Simulation summary

adsorbate-free Si(100) with buckled Si-Si dimers in a p(2×2) arrangement, Cl atom (bonded to Si of the surface) of reacted SiCl4 (split into Cl3Si (on Si) and Cl (on Si)), coverage 0.85 per nm² / r²SCAN+rVV10 (remark: other products may be lower) / length of the Cl-Si bond to the substrate: 2.08 Å / height relative to the topmost heavy atom of the surface before adsorption: 1.6 Å